We ran rev-vdW-DF2 on the band of the O-H stretch of OH bonded to Hf and Si (one mode per cell) at the reacting site before the step Hf-O-H* + TiCl4 → Hf-O-TiCl3* + HCl (earlier: HfCl4 binds at O-H and loses Cl as HCl, then H2O replaces the grafted group's Cl with OH, releasing HCl (three times)) on Q³ α-cristobalite SiO2(101) surface (4.9 SiOH nm⁻²) (1.6 nm² cell) (remark: such values missed their lab check in r2SCAN+rVV10) and found that its harmonic wavenumber is 3574 cm-1.

We ran r2SCAN on an O atom (bonded to 1 In and 2 Ga; 2.67 Å from the defect) at two interstitial H from a split H2 (charge 0; as one H on metal and a hydroxyl; the metals nearest to either H are In at 1.7 Å, Ga at 2.5 Å, In at 2.7 Å, In at 2.8 Å and In at 3.0 Å) in a-InGaO (In:Ga = 2:1) (remark: not checked against measurements; a learned potential made the glass; with the core hole its sign may differ) and found that its initial-state O 1s binding-energy shift (relative to its element's mean in the defect-free film) is -0.15 eV and its initial-state O 1s binding-energy shift (relative to the same atom without the defect) is 0.20 eV.

We ran r²SCAN+rVV10//rev-vdW-DF2 on the reaction Mo(Cp)* + H* → Mo* + CpH* on Si-terminated Mo5Si3(110) (remark: this method puts whole depositions too far uphill) and found that its reaction energy (each species adsorbed separately) is 2.33 eV.

When a Ga atom (bonded to 4 O; 2.71 Å from the defect) at interstitial H (charge -1; as H on metal; nearest metals Zn at 1.7 Å, Zn at 1.7 Å, Zn at 2.6 Å, Ga at 2.7 Å and Zn at 2.7 Å) in a-GaZnO (Ga:Zn = 1:2) is calculated with HSE06 on r²SCAN geometries (remark: such values missed their lab check; a learned potential made the glass; usually not the lowest form at this charge), the quadrupole coupling C_Q of ⁷¹Ga is 17.2 MHz.

We ran B2GP-PLYP-D3(BJ)//ωB97X-D3(BJ) on gaseous MnCp(C2H4)(CO)2⁻ (doublet, in loosely held pieces, anion of: dicarbonyl(cyclopentadienyl)(ethylene)manganese) (remark: spin-contaminated) and found that its electronic energy of the quartet relative to the doublet is 0.86 eV.

When an In atom (bonded to 5 O; to 6 O without the defect; 2.63 Å from the defect) at an O vacancy (charge 0; the missing O was bonded to 3 In and 1 Ga; nearest metals Ga at 1.6 Å, In at 2.1 Å, In at 2.3 Å, In at 2.6 Å and In at 3.2 Å) in a-InGaO (In:Ga = 1:1) is calculated with HSE06 on r²SCAN geometries (remark: such values missed their lab check, which had only other elements; a learned potential made the glass), the quadrupole coupling C_Q of ¹¹⁵In is 238 MHz.

We ran RPBE ΔSCF on r²SCAN+rVV10 geometries on an O atom (bonded to C, and to Ta of the surface; O-C 1.28 Å, O-surface Ta 2.11 Å; one of 2 alike) of intact adsorbed W(CO)6 on distorted form of the adsorbate-free c-TaN(100) surface (coverage 0.65 per nm²) (remark: its lab check passed, but had no case like this; the thin slab distorts; the surface is metastable, as it has a lower form; a lower magnetic state wasn't used; the slab is probably too thin, so it may be 0.4 eV off) and found that its core-level O 1s binding energy (from the Fermi level, calibrated to one measured line) is 531.66 eV.

When Ga on As's site next to Mg on Ga's site in zinc-blende GaAs in F-43m (in its lowest form at each charge) is calculated with HSE06 (remark: a charge isn't stable at this strain), the change in formation energy at -2% biaxial strain in the (001) plane in the most favourable orientation (charge +3, Fermi level at the valence band top) is 454 meV, the change in formation energy at +2% biaxial strain in the (001) plane in the most favourable orientation (charge +3, Fermi level at the valence band top) is 145 meV, the change in formation energy at -1% strain under uniaxial stress along [110] in the most favourable orientation (charge +3, Fermi level at the valence band top) is 232 meV and the change in formation energy at +1% strain under uniaxial stress along [110] in the most favourable orientation (charge +3, Fermi level at the valence band top) is 37 meV.